Calculations on Ga4Y3Zn7 [C2/m] with r2SCAN meta-GGA yield a shear modulus of 57.3 GPa, a Young's modulus of 141 GPa, a Poisson ratio of 0.23, a density of 6.72 g/cm³, a hydrostatic bulk modulus of 85.7 GPa and a universal anisotropy index of 0.68.

With r2SCAN meta-GGA, we obtain for AgInMgRh [F-43m] a shear modulus of 33.8 GPa, a Young's modulus of 92.3 GPa, a Poisson ratio of 0.37, a density of 8.56 g/cm³, a hydrostatic bulk modulus of 116 GPa and a universal anisotropy index of 5.4.

With r2SCAN meta-GGA, we obtain for AlCoNi2 [I4/mmm] a shear modulus of 82.6 GPa, a Young's modulus of 217 GPa, a Poisson ratio of 0.31, a density of 7.57 g/cm³, a hydrostatic bulk modulus of 191 GPa and a universal anisotropy index of 1.8.

With r2SCAN meta-GGA, we obtain for Al2NOSc6 [Fm-3m] a shear modulus of 86.3 GPa, a Young's modulus of 206 GPa, a Poisson ratio of 0.19, a density of 3.48 g/cm³, a hydrostatic bulk modulus of 112 GPa and a universal anisotropy index of 0.00.

Calculations on AlNiTa [Amm2] with r2SCAN meta-GGA yield a shear modulus of 115 GPa, a Young's modulus of 287 GPa, a Poisson ratio of 0.25, a density of 10.6 g/cm³, a hydrostatic bulk modulus of 191 GPa and a universal anisotropy index of 0.02.

Calculations on MgIn2 [Immm] with r2SCAN meta-GGA yield a shear modulus of 12.4 GPa, a Young's modulus of 34.2 GPa, a Poisson ratio of 0.38, a density of 5.86 g/cm³, a hydrostatic bulk modulus of 46.4 GPa and a universal anisotropy index of 0.67.

Calculations on La4InGa [C2/m] with r2SCAN meta-GGA yield a shear modulus of 22.6 GPa, a Young's modulus of 56.5 GPa, a Poisson ratio of 0.25, a density of 6.64 g/cm³, a hydrostatic bulk modulus of 36.0 GPa and a universal anisotropy index of 0.54.

Calculations on Ta6FeIn [Pm-3] with r2SCAN meta-GGA yield a shear modulus of 86.7 GPa, a Young's modulus of 225 GPa, a Poisson ratio of 0.30, a density of 14.8 g/cm³, a hydrostatic bulk modulus of 185 GPa and a universal anisotropy index of 0.58.

With r2SCAN+rVV10, we obtain for CdCsSe3Y [Cmcm] a shear modulus of 18.0 GPa, a Young's modulus of 44.4 GPa, a Poisson ratio of 0.23, a density of 5.09 g/cm³, a hydrostatic bulk modulus of 25.7 GPa and a universal anisotropy index of 0.90. Experiment gives CdCsSe3Y (Cmcm) a density of 5.114 g/cm³ (orthorhombic, 153 K, calculated from X-ray cell).

With r2SCAN+rVV10, we obtain for C9H24Ga2N2 [P2/c] a shear modulus of 6.1 GPa, a Young's modulus of 15.2 GPa, a Poisson ratio of 0.25, a density of 1.60 g/cm³, a hydrostatic bulk modulus of 10.0 GPa and a universal anisotropy index of 0.29.

With r2SCAN meta-GGA, we obtain for Co3Pt4Cu [P4/mmm] a shear modulus of 91.5 GPa, a Young's modulus of 242 GPa, a Poisson ratio of 0.32, a density of 15.8 g/cm³, a hydrostatic bulk modulus of 224 GPa and a universal anisotropy index of 1.4.

With r2SCAN+U, we obtain for FeO4VZn [C2/m] a shear modulus of 70.7 GPa, a Young's modulus of 188 GPa, a Poisson ratio of 0.33, a density of 5.25 g/cm³, a hydrostatic bulk modulus of 186 GPa and a universal anisotropy index of 0.33.

With r2SCAN meta-GGA, we obtain for Ba2CuO6Te [P-1] a shear modulus of 43.5 GPa, a Young's modulus of 113 GPa, a Poisson ratio of 0.30, a density of 6.55 g/cm³, a hydrostatic bulk modulus of 92.1 GPa and a universal anisotropy index of 0.72.

With r2SCAN+U, we obtain for FeMg2NbO6 [R3] a shear modulus of 84.0 GPa, a Young's modulus of 217 GPa, a Poisson ratio of 0.29, a density of 4.60 g/cm³, a hydrostatic bulk modulus of 171 GPa and a universal anisotropy index of 0.27.

Calculations on Ba2Cu3F14Zn [C2/c] with r2SCAN meta-GGA yield a shear modulus of 25.1 GPa, a Young's modulus of 67.6 GPa, a Poisson ratio of 0.35, a density of 5.23 g/cm³, a hydrostatic bulk modulus of 71.6 GPa and a universal anisotropy index of 0.82.

With r2SCAN meta-GGA, we obtain for LaPdIn2 [Cmcm] a shear modulus of 24.8 GPa, a Young's modulus of 67.2 GPa, a Poisson ratio of 0.35, a density of 8.27 g/cm³, a hydrostatic bulk modulus of 75.8 GPa and a universal anisotropy index of 2.0.